TiNb$_2$MoN$_4$ [R3m] by DFT-r2SCAN → cell volume per atom 10.2 A^3/atom
MAX-phase Zr$_2$InN by r²SCAN+rVV10 → cell volume per atom 17.3 A^3/atom
Sc$_3$Cd$_4$ [R$\bar{3}$] by DFT-r2SCAN → cell volume per atom 21.6 A^3/atom
AgAuAl$_2$Se$_4$ [I$\bar{4}$] by DFT-r2SCAN → cell volume per atom 24.4 A^3/atom